Computed values

the reaction CH<sub>2</sub>FO(g) + e⁻ → HCHO(g) + F⁻(g) (parent molecule: fluoromethoxy radical) was studied in CCSD(T)//ωB97X-D3(BJ) (remark: not checked against measurements), where its thermochemical onset at 0 K equals -1.60 eV. the gas-phase dissociative electron attachment e⁻ + 4-MeC6H4NH2 → C7H8N (SMILES Cc1ccc([NH])cc1) + H⁻ (parent molecule: 4-methylaniline) was studied in B2GP-PLYP-D3(BJ)//ωB97X-D3(BJ) (remark: not checked against measurements; spin-contaminated), where its thermochemical onset at 0 K equals 3.42 eV. Within B2GP-PLYP-D3(BJ)//ωB97X-D3(BJ), the reaction RhClBr<sub>2</sub>(g) + e⁻ → RhBr<sub>2</sub>(g) + Cl⁻(g) (remark: not checked against measurements; a ground state's spin is unsure) is found to have a thermochemical onset at 0 K of -1.01 eV. the gas-phase dissociative ionization e⁻ + Ir(EtCp)(CO) → Ir(CO) + EtCp⁺ + 2 e⁻ was studied in r2SCAN-D4//ωB97X-D3(BJ) (remark: not checked against measurements; a ground state's spin is unsure), where its thermochemical onset at 0 K equals 11.00 eV. Within B2GP-PLYP-D3(BJ)//ωB97X-D3(BJ), the MnO⁻ + F dissociation channel of electron attachment to an isolated MnOF molecule (remark: not checked against measurements; spin-contaminated) is found to have a thermochemical onset at 0 K of 3.51 eV. Within r2SCAN-D4//ωB97X-D3(BJ), the gas-phase DEA pathway of ZrF<sub>4</sub>(OH<sub>2</sub>) with ZrF<sub>4</sub>⁻ as the ionic fragment and H<sub>2</sub>O as the neutral fragment (remark: not checked against measurements) is found to have a thermochemical onset at 0 K of 0.12 eV. Within PBE0-D3(BJ)//ωB97X-D3(BJ), the electron-impact fragmentation of CrO<sub>2</sub>Cl(NH<sub>2</sub>) gas into the cation CrO<sub>2</sub>(NH<sub>2</sub>)⁺ and the atomic anion Cl⁻ (remark: not checked against measurements) is found to have a thermochemical onset at 0 K of 9.20 eV. the gas-phase dissociative ionization e⁻ + GaCl2(dmae) → GaCl2⁺ + dmae + 2 e⁻ (dmae: 2-dimethylaminoethoxo) was studied in r2SCAN-D4//ωB97X-D3(BJ) (remark: not checked against measurements), where its thermochemical onset at 0 K equals 12.64 eV. Within ωB97M-V//ωB97X-D3(BJ), e + SbO → Sb+ + O- + e (ion-pair production, gas phase) (remark: not checked against measurements; an atom's spin-orbit lowering may be too small) is found to have a thermochemical onset at 0 K of 11.21 eV. the InI<sub>2</sub>⁻ + F dissociation channel of electron attachment to an isolated InFI<sub>2</sub> molecule was studied in r2SCAN-D4//ωB97X-D3(BJ) (remark: not checked against measurements), where its thermochemical onset at 0 K equals 1.23 eV. the electron-impact fragmentation of GeH<sub>2</sub>Br<sub>2</sub> gas into the cation GeH<sub>2</sub>Br⁺ and the atomic anion Br⁻ was studied in r2SCAN-D4//ωB97X-D3(BJ) (remark: not checked against measurements), where its thermochemical onset at 0 K equals 8.06 eV. the reaction BHFCl(g) + e⁻ → BFCl(g) + H⁻(g) was studied in B2GP-PLYP-D3(BJ)//ωB97X-D3(BJ) (remark: not checked against measurements), where its thermochemical onset at 0 K equals 3.95 eV. the reaction BH(OH)(g) + e⁻ → BH⁺(g) + OH(g) + 2e⁻ was studied in ωB97M-V//ωB97X-D3(BJ) (remark: not checked against measurements), where its thermochemical onset at 0 K equals 15.27 eV. the gas-phase dissociative ionization e⁻ + GeMe3(OPh) → GeMe3⁺ + OPh + 2 e⁻ was studied in r2SCAN-D4//ωB97X-D3(BJ) (remark: not checked against measurements), where its thermochemical onset at 0 K equals 9.50 eV. the electron-impact fragmentation of InCl<sub>3</sub>(PH<sub>3</sub>) gas into the cation InCl<sub>2</sub>(PH<sub>3</sub>)⁺ and the atomic anion Cl⁻ was studied in PBE0-D3(BJ)//ωB97X-D3(BJ) (remark: not checked against measurements), where its thermochemical onset at 0 K equals 7.32 eV. the gas-phase dissociative ionization e⁻ + SiF2 → SiF + F⁺ + 2 e⁻ was studied in B2GP-PLYP-D3(BJ)//ωB97X-D3(BJ) (remark: not checked against measurements), where its thermochemical onset at 0 K equals 23.91 eV.